Calculations on an O atom (bonded to 2 Si at 1.64 to 1.66 Å with an angle of 129°; 4.9 Å from the defect's centre; 1.0 Å into the amorphous SiO2 from the interface at the Si face (0001) of 4H-SiC) at a regular C-C bond with added 2 H (charge 0; 0.6 Å into the 4H-SiC from the interface at the Si face (0001) of 4H-SiC) in a stack of SiO2 on the polar faces of 4H-SiC (model 4) with PBEsol ΔSCF on HSE06 geometries (remark: atoms' shifts narrowly missed their lab check; one small model of the interface; the named bond stays whole, and another breaks) yield a core-level O 1s binding-energy shift (relative to the same atom without the defect) of 0.00 eV, an initial-state part of the O 1s shift (relative to the same atom without the defect) of 0.00 eV and a final-state (screening) part of the O 1s shift (relative to the same atom without the defect) of 0.00 eV.
With r²SCAN ΔSCF on r²SCAN+rVV10 geometries, we obtain for an O atom (bonded to H and C) of intact adsorbed tBuCOOH on pristine cobalt (0001) substrate (at a coverage of 1.19/nm²) (remark: not checked against measurements) a core-level O 1s binding-energy shift (relative to O bonded to H and C in gaseous tBuCOOH, after adding the adsorbate-free surface's work function) of -1.21 eV, an initial-state part of the O 1s shift (relative to O bonded to H and C in gaseous tBuCOOH, after adding the adsorbate-free surface's work function) of 1.87 eV and a final-state (screening) part of the O 1s shift (relative to O bonded to H and C in gaseous tBuCOOH, after adding the adsorbate-free surface's work function) of -3.08 eV.
Calculations on an O atom (bonded to 1 H at 1.01 Å, 2 In at 2.12 to 2.19 Å and 1 W at 2.37 Å; bonded to the added H and W; 6.0 Å into the amorphous InGaZnO4 from the other interface) at W on Ga's site with added H (charge +3; spin moment 1 μB; 6.8 Å into the amorphous InGaZnO4 from the interface) in a stack of a-SiO2 on a-InGaZnO4 with HSE06 ΔSCF (remark: atoms' shifts narrowly missed their lab check; one small model of the interface; the mean of any spin-split line; includes a wider rearrangement of the stack; an unsure alignment) yield a core-level O 1s binding-energy shift (relative to the same atom without the defect) of 2.44 eV.
Calculations on an O atom (of a hydroxyl; neighbours Ga at 2.04 Å (which has 6 O), In at 2.32 Å (5 O), In at 2.39 Å (6 O); H at 0.971 Å; 0.97 Å from the defect) at interstitial H (charge +1; as a hydroxyl; nearest metals Ga at 2.4 Å, In at 2.6 Å, Ga at 2.9 Å, In at 2.9 Å and In at 3.1 Å) in amorphous In-Ga-O with In:Ga = 2:1 with r²SCAN ΔSCF (remark: a learned potential made the glass; without the cell's charged background, about 0.2 eV higher per unit of positive charge) yield a core-level O 1s binding-energy shift (relative to its element's mean in the defect-free film) of 1.82 eV.
Calculations on an O atom (neighbours Ga at 1.92 Å (which has 5 O), Ga at 2.05 Å (4 O), In at 2.19 Å (6 O), In at 2.21 Å (4 O); 2.43 Å from the defect) at an O vacancy holding one H (charge +1; as H on metal; the missing O was bonded to 1 In and 2 Ga; nearest metals Ga at 1.6 Å, In at 2.1 Å, Ga at 2.1 Å, In at 3.5 Å and Ga at 3.7 Å) in amorphous In-Ga oxide (In:Ga = 1:1) with HSE06 ΔSCF on r²SCAN geometries (remark: not checked against measurements; a learned potential made the glass; without the cell's charged background, about 0.2 eV higher per unit of positive charge) yield a core-level O 1s binding-energy shift (relative to its element's mean in the defect-free film) of 0.41 eV.
Calculations on an O atom (neighbours Zn at 1.95 Å (which has 4 O), Ga at 1.95 Å (4 O), Zn at 1.97 Å (4 O), Ga at 2.03 Å (4 O); 2.38 Å from the defect) at an O vacancy holding one H (charge -1; as H on metal; the missing O was bonded to 2 Ga and 1 Zn; nearest metals Ga at 1.4 Å, Zn at 1.9 Å, Ga at 2.3 Å, Ga at 3.0 Å and Zn at 3.4 Å) in amorphous InGaZnO4 with LAK ΔSCF on r²SCAN geometries (remark: not checked against measurements; a learned potential made the glass; it may ionize in a larger cell; metals trap two of the electrons, and in HSE06 such forms are almost never as stable as charge +1; without the cell's charged background, about 0.2 eV higher per unit of positive charge) yield a core-level O 1s binding-energy shift (relative to its element's mean in the defect-free film) of 0.11 eV.
With HSE06 ΔSCF on r²SCAN+rVV10 geometries, we obtain for an O atom (in C2H7O3Ti; bonded to C and Ti) of the adsorbed product of the step O-Ti(OMe)3* + H2O → O-Ti(OH)(OMe)2* + MeOH (earlier: Ti(OMe)4 monomer binds at O-H and loses OMe as MeOH) on hydroxylated anatase TiO2(001) surface (4.7 terminal OH/nm²) (at a coverage of 0.78/nm²) (remark: not checked against measurements; the real surface's full reconstruction is left out; the product may have lower forms) a core-level O 1s binding-energy shift (relative to O bonded to C and Ti in gaseous Ti(OMe)4) of -0.09 eV.
With LAK ΔSCF on r²SCAN geometries, we obtain for an O atom (of a hydroxyl; neighbours In at 2.21 Å (which has 5 O), In at 2.22 Å (4 O); H at 0.987 Å; 0.99 Å from the defect) at interstitial H (charge -1; as a hydroxyl; nearest metals In at 2.5 Å, In at 2.6 Å, In at 2.8 Å, In at 3.0 Å and In at 3.3 Å) in amorphous In-Ga oxide (In:Ga = 3:1) (remark: a learned potential made the glass; it may ionize in a larger cell; metals trap two of the electrons, and in HSE06 such forms are almost never as stable as charge +1; without the cell's charged background, about 0.2 eV higher per unit of positive charge) a core-level O 1s binding-energy shift (relative to its element's mean in the defect-free film) of 1.41 eV.
Calculations on an O atom (in C9H21O3Ti; bonded to C and Ti, and to In of the surface; one of 2 alike) of the adsorbed product of the step O-H* + Ti(OiPr)4 → O-Ti(OiPr)3* + iPrOH on bixbyite (Ia-3) In2O3 with a hydroxylated (111) face carrying bridging OH at an areal density of 3.4 nm⁻² (at a coverage of 0.56/nm²) with PBEsol ΔSCF on r²SCAN+rVV10 geometries (remark: not checked against measurements; the product may have lower forms) yield a core-level O 1s binding-energy shift (relative to O bonded to C and Ti in gaseous Ti(OiPr)4) of -0.55 eV.
Calculations on an O atom (bonded to 2 Si at 1.61 to 1.63 Å with an angle of 152°; 3.2 Å from the defect's centre; 0.4 Å into the amorphous SiO2 from the interface) at a regular Si-Si bond with added H (charge +1; 0.1 Å into the Si from the interface) in a stack of SiO2 on Si(001) with r²SCAN ΔSCF on HSE06 geometries (remark: atoms' shifts narrowly missed their lab check; one small model of the interface; the passivant doesn't stay bonded at the defect; the named bond stays whole, and another breaks) yield a core-level O 1s binding-energy shift (relative to the mean line inside the amorphous SiO2 without the defect) of -0.28 eV.
With r²SCAN ΔSCF, we obtain for an O atom (neighbours Zn at 1.91 Å (which has 4 O), Zn at 1.93 Å (4 O), Zn at 2.02 Å (4 O), Zn at 2.03 Å (4 O)) in amorphous Ga-Zn oxide (Ga:Zn = 1:2) (defect-free, quenched sample 7) (remark: not checked against measurements; a learned potential made the glass) a core-level O 1s binding-energy shift (relative to its element's mean in the defect-free film) of -0.43 eV.
With LAK ΔSCF on r²SCAN geometries, we obtain for an O atom (neighbours Ga at 1.89 Å (which has 4 O), Zn at 2.01 Å (4 O), Zn at 2.02 Å (4 O), Zn at 2.20 Å (4 O); 2.74 Å from the defect) at an O vacancy holding two H (charge 0; as two H on metals; the missing O was bonded to 1 In, 1 Ga and 2 Zn; nearest metals In at 2.1 Å, Zn at 2.1 Å, Zn at 2.1 Å, Ga at 2.5 Å and Zn at 3.4 Å) in a-InGaZnO (In:Ga:Zn = 1:1:2) (remark: not checked against measurements; a learned potential made the glass) a core-level O 1s binding-energy shift (relative to its element's mean in the defect-free film) of 0.16 eV.